First-principles data

Calculations on H2O adsorbed on a full inhibitor layer of acetylacetone (enol) (bound by Hacac + OH* → C5H7O2* + H2O; 3.0 per nm²) on hydroxylated monoclinic ZrO2(-111), with 4.5 bridging OH per nm² (1.33 nm² cell, gas at 10 Pa) with transition-state theory on rev-vdW-DF2//r²SCAN+rVV10 (remark: r2SCAN+rVV10 missed its lab check on layers' densities and losses) yield a log10 of the equilibrium fractional coverage by the intact molecule, ignoring reactions (250 °C) of -6.0.
Calculations on trimethylamine adsorbed on amorphous Al2O3 surface bearing 7.2 OH groups per nm² (supercell area 1.11 nm², p_gas = 10 Pa) with transition-state theory on rev-vdW-DF2//r²SCAN+rVV10 (remark: not checked against measurements; one patch of a glass that a learned potential made; the slab has a lower form) yield a log10 of the equilibrium fractional coverage by the intact molecule, ignoring reactions (250 °C) of -2.0.
Calculations on HfCl4 adsorbed on a full inhibitor layer of 3-hexyne (bound by hexyne → C6H9* + ½ H2; 3.2 per nm²) on Ru (0001), bare (supercell area 1.57 nm², p_gas = 10 Pa) with transition-state theory on r²SCAN+rVV10 (remark: not checked against measurements; with estimated vibrations) yield a log10 of the equilibrium fractional coverage by the intact molecule, ignoring reactions (250 °C) of -8.8.
Calculations on butyl(dimethylamino)dimethylsilane adsorbed on amorphous HfO2 with 6.7 OH per nm² (1.19 nm² cell, gas at 10 Pa) with transition-state theory on r²SCAN+rVV10 (remark: not checked against measurements; crowded by its periodic images; one patch of a glass that a learned potential made) yield a log10 of the equilibrium fractional coverage by the intact molecule, ignoring reactions (250 °C) of -3.8.
With transition-state theory on r²SCAN+rVV10, we obtain for MoO2Cl2 adsorbed on a full inhibitor layer of CF3COOH (bound by CF3COOH + OH* → C2O2F3* + H2O; 3.4 per nm²), less one molecule per cell, on amorphous SiO2 surface bearing 4.1 OH groups per nm² (supercell area 1.45 nm², p_gas = 10 Pa) (remark: not checked against measurements; one patch of a glass that a learned potential made; the slab has a lower form; with estimated vibrations) a log10 of the equilibrium fractional coverage by the intact molecule, ignoring reactions (400 °C) of -7.9.
With transition-state theory on optB88-vdW//r²SCAN+rVV10, we obtain for tetrakis(dimethylamido)zirconium adsorbed on a full inhibitor layer of acetylacetone (enol) (bound by Hacac → C5H7O2* + ½ H2; 2.7 per nm²), less one molecule per cell, on bare W(110) (1.48 nm² cell, gas at 10 Pa) (remark: not checked against measurements; with estimated vibrations) a log10 of the equilibrium fractional coverage by the intact molecule, ignoring reactions (250 °C) of -11.3.
With transition-state theory on rev-vdW-DF2//r²SCAN+rVV10, we obtain for RuO4 adsorbed on a full inhibitor layer of methanethiol (bound by MeSH → CH3S* + ½ H2; 6.1 per nm²) on bare Cu(111) (1.48 nm² cell, gas at 10 Pa) (remark: not checked against measurements; the adsorbed precursor is ionized, so this holds only at about one per cell; with estimated vibrations) a log10 of the equilibrium fractional coverage by the intact molecule, ignoring reactions (250 °C) of -4.5.
With transition-state theory on r²SCAN+rVV10, we obtain for H2 adsorbed on disordered RuO2 layer on Ru(0001), with 3.8 OH per nm² (a model of ruthenium's native oxide) (1.57 nm² cell, gas at 10 Pa) (remark: not checked against measurements; one patch of a glass that a learned potential made) a log10 of the equilibrium fractional coverage by the intact molecule, ignoring reactions (250 °C) of -8.2.
Calculations on MoO2Cl2 adsorbed on a full inhibitor layer of 1,3-dimethylimidazol-2-ylidene (bound by IMe → C5H7N2* + ½ H2; 2.6 per nm²), less one molecule per cell, on Mo (110), bare (supercell area 1.54 nm², p_gas = 10 Pa) with transition-state theory on optB88-vdW//r²SCAN+rVV10 (remark: not checked against measurements; its electronic state is in doubt; with estimated vibrations) yield a log10 of the equilibrium fractional coverage by the intact molecule, ignoring reactions (400 °C) of 0.0.
With transition-state theory on HSE06-D3(BJ)//r²SCAN+rVV10, we obtain for RuO4 adsorbed on a full inhibitor layer of benzotriazole (bound by benzotriazole + NH2* → C6H4N3* + NH3; 3.4 per nm²) on amorphous Si3N4 with 4.3×10¹⁴ cm⁻² NH2 and 4.3×10¹⁴ cm⁻² NH (supercell area 1.16 nm², p_gas = 10 Pa) (remark: not checked against measurements; one patch of a glass that a learned potential made; the slab has a lower form; with estimated vibrations) a log10 of the equilibrium fractional coverage by the intact molecule, ignoring reactions (250 °C) of -6.0.
With transition-state theory on optB88-vdW//r²SCAN+rVV10, we obtain for Si2H6 adsorbed on Si(100)-(2×1) with H-Si-Si-H surface dimers (one H per dimer atom) (supercell area 1.18 nm², p_gas = 10 Pa) (remark: not checked against measurements) a log10 of the equilibrium fractional coverage by the intact molecule, ignoring reactions (250 °C) of -7.8.
With transition-state theory on optB88-vdW//r²SCAN+rVV10, we obtain for tetrakis(dimethylamido)hafnium adsorbed on a full inhibitor layer of ethanol (bound by EtOH → C2H5O* + ½ H2; 5.4 per nm²) on Co (0001), bare (supercell area 1.47 nm², p_gas = 10 Pa) (remark: not checked against measurements; with estimated vibrations) a log10 of the equilibrium fractional coverage by the intact molecule, ignoring reactions (250 °C) of -7.8.
With transition-state theory on HSE06-D3(BJ)//r²SCAN+rVV10, we obtain for MoCl5 adsorbed on a full inhibitor layer of (dimethylamino)trimethylsilane (bound by SiMe3(NMe2) + H* → SiC3H9* + C2H7N; 2.5 per nm²), less one molecule per cell, on amorphous Si2N2O with 1.7 NH2, 3.4 OH and 3.4 NH per nm² (1.18 nm² cell, gas at 10 Pa) (remark: not checked against measurements; its electronic state is in doubt; one patch of a glass that a learned potential made; the slab has a lower form; with estimated vibrations) a log10 of the equilibrium fractional coverage by the intact molecule, ignoring reactions (400 °C) of -8.0.
Calculations on bis(ethylcyclopentadienyl)ruthenium adsorbed on a full inhibitor layer of 1,2,4-triazole (bound by triazole → C2H2N3* + ½ H2; 5.6 per nm²), less one molecule per cell, on clean (100)-oriented TiN surface (supercell area 1.78 nm², p_gas = 10 Pa) with transition-state theory on optB88-vdW//r²SCAN+rVV10 (remark: not checked against measurements; with estimated vibrations) yield a log10 of the equilibrium fractional coverage by the intact molecule, ignoring reactions (250 °C) of -4.0.
With transition-state theory on r²SCAN+rVV10, we obtain for butanethiol adsorbed on Ir (111), bare (supercell area 1.02 nm², p_gas = 10 Pa) a log10 of the equilibrium fractional coverage by the intact molecule, ignoring reactions (250 °C) of 0.0.